DFT results

Formula	Case	Theory	Result
isolated Cu⁰–Ga⁰ atom pair	for the lowest-energy unrestricted determinant found	scalar-relativistic r2SCAN	S² expectation value at an internuclear distance of 2 Å 0.00
isolated Ne⁰–W⁰ atom pair	for the lowest-energy unrestricted determinant found	scalar-relativistic r2SCAN	S² expectation value at an internuclear distance of 2 Å 12; S² expectation value at an internuclear distance of 2.2 Å 12; S² expectation value at an internuclear distance of 2.4 Å 12; S² expectation value at an internuclear distance of 2.6 Å 12; S² expectation value at an internuclear distance of 2.8 Å 12; S² expectation value at an internuclear distance of 3 Å 12
isolated N⁰–As⁰ atom pair	for the lowest-energy unrestricted determinant found	scalar-relativistic r2SCAN	S² expectation value at an internuclear distance of 0.125 Å 2.00; S² expectation value at an internuclear distance of 0.15 Å 2.00; S² expectation value at an internuclear distance of 0.2 Å 2.00; S² expectation value at an internuclear distance of 0.25 Å 2.00; S² expectation value at an internuclear distance of 0.3 Å 2.01; S² expectation value at an internuclear distance of 0.35 Å 0.00
isolated Br⁰–La⁰ atom pair	for the lowest-energy unrestricted determinant found	scalar-relativistic r2SCAN	S² expectation value at an internuclear distance of 0.7 Å 0.95; S² expectation value at an internuclear distance of 0.8 Å 0.00; S² expectation value at an internuclear distance of 0.9 Å 0.00; S² expectation value at an internuclear distance of 1 Å 0.00; S² expectation value at an internuclear distance of 1.1 Å 0.00; S² expectation value at an internuclear distance of 1.2 Å 2.03
isolated C⁰–In⁰ atom pair	for the lowest-energy unrestricted determinant found	scalar-relativistic r2SCAN	S² expectation value at an internuclear distance of 0.15 Å 0.75; S² expectation value at an internuclear distance of 0.2 Å 0.76; S² expectation value at an internuclear distance of 0.25 Å 0.76; S² expectation value at an internuclear distance of 0.3 Å 0.76; S² expectation value at an internuclear distance of 0.35 Å 0.75; S² expectation value at an internuclear distance of 0.4 Å 0.75
isolated Pd⁰–Te⁰ atom pair	for the lowest-energy unrestricted determinant found	scalar-relativistic r2SCAN	S² expectation value at an internuclear distance of 1.4 Å 2.01; S² expectation value at an internuclear distance of 1.5 Å 2.01; S² expectation value at an internuclear distance of 1.6 Å 2.01; S² expectation value at an internuclear distance of 1.8 Å 2.01; S² expectation value at an internuclear distance of 2 Å 2.01; S² expectation value at an internuclear distance of 2.2 Å 2.01
isolated Sr⁰–Re⁰ atom pair	for the lowest-energy unrestricted determinant found	scalar-relativistic r2SCAN	S² expectation value at an internuclear distance of 1.4 Å 0.75; S² expectation value at an internuclear distance of 1.5 Å 0.75; S² expectation value at an internuclear distance of 1.6 Å 0.76; S² expectation value at an internuclear distance of 1.8 Å 0.76; S² expectation value at an internuclear distance of 2 Å 3.86; S² expectation value at an internuclear distance of 2.2 Å 3.93
isolated O⁰–Sr⁰ atom pair	for the lowest-energy unrestricted determinant found	scalar-relativistic r2SCAN	S² expectation value at an internuclear distance of 1.6 Å 0.00
W + W system (two neutral atoms in free space)	for the lowest-energy unrestricted determinant found	scalar-relativistic r2SCAN	S² expectation value at an internuclear distance of 1 Å 0.65; S² expectation value at an internuclear distance of 1.1 Å 0.63; S² expectation value at an internuclear distance of 1.2 Å 0.61; S² expectation value at an internuclear distance of 1.3 Å 0.58; S² expectation value at an internuclear distance of 1.4 Å 0.49; S² expectation value at an internuclear distance of 1.5 Å 0.35
isolated Cd⁰–Tl⁰ atom pair	for the lowest-energy unrestricted determinant found	scalar-relativistic r2SCAN	S² expectation value at an internuclear distance of 0.4 Å 0.76; S² expectation value at an internuclear distance of 0.45 Å 0.75; S² expectation value at an internuclear distance of 0.5 Å 0.76; S² expectation value at an internuclear distance of 0.6 Å 3.76; S² expectation value at an internuclear distance of 0.7 Å 0.76; S² expectation value at an internuclear distance of 0.8 Å 0.75
isolated B⁰–Nb⁰ atom pair	for the lowest-energy unrestricted determinant found	scalar-relativistic r2SCAN	S² expectation value at an internuclear distance of 0.125 Å 2.00; S² expectation value at an internuclear distance of 0.15 Å 2.00; S² expectation value at an internuclear distance of 0.2 Å 2.00; S² expectation value at an internuclear distance of 0.25 Å 2.00; S² expectation value at an internuclear distance of 0.3 Å 2.01; S² expectation value at an internuclear distance of 0.35 Å 2.01
isolated Ag⁰–I⁰ atom pair	for the lowest-energy unrestricted determinant found	scalar-relativistic r2SCAN	S² expectation value at an internuclear distance of 1.4 Å 0.00; S² expectation value at an internuclear distance of 1.5 Å 0.00; S² expectation value at an internuclear distance of 1.6 Å 0.00; S² expectation value at an internuclear distance of 1.8 Å 0.00; S² expectation value at an internuclear distance of 2 Å 0.00; S² expectation value at an internuclear distance of 2.2 Å 0.00
isolated Cl⁰–Os⁰ atom pair	for the lowest-energy unrestricted determinant found	scalar-relativistic r2SCAN	S² expectation value at an internuclear distance of 1.3 Å 0.76; S² expectation value at an internuclear distance of 1.4 Å 0.77; S² expectation value at an internuclear distance of 1.5 Å 3.78; S² expectation value at an internuclear distance of 1.6 Å 3.78; S² expectation value at an internuclear distance of 1.8 Å 3.78; S² expectation value at an internuclear distance of 2 Å 3.79
isolated B⁰–Ca⁰ atom pair	for the lowest-energy unrestricted determinant found	scalar-relativistic r2SCAN	S² expectation value at an internuclear distance of 1.4 Å 0.77; S² expectation value at an internuclear distance of 1.5 Å 0.77; S² expectation value at an internuclear distance of 1.6 Å 0.77; S² expectation value at an internuclear distance of 1.8 Å 3.75; S² expectation value at an internuclear distance of 2 Å 3.76; S² expectation value at an internuclear distance of 2.2 Å 3.77
an isolated pair of neutral K and Sb atoms	lowest electronic state found, spin-unrestricted	scalar-relativistic r2SCAN	S² expectation value at an internuclear distance of 0.6 Å 6.01; S² expectation value at an internuclear distance of 0.7 Å 6.01; S² expectation value at an internuclear distance of 0.8 Å 6.01; S² expectation value at an internuclear distance of 0.9 Å 2.01; S² expectation value at an internuclear distance of 1 Å 0.00; S² expectation value at an internuclear distance of 1.1 Å 0.00
isolated Ti⁰–Pb⁰ atom pair	for the lowest-energy unrestricted determinant found	scalar-relativistic r2SCAN	S² expectation value at an internuclear distance of 0.7 Å 2.02; S² expectation value at an internuclear distance of 0.8 Å 2.01; S² expectation value at an internuclear distance of 0.9 Å 2.01; S² expectation value at an internuclear distance of 1 Å 2.03; S² expectation value at an internuclear distance of 1.1 Å 2.01; S² expectation value at an internuclear distance of 1.2 Å 2.07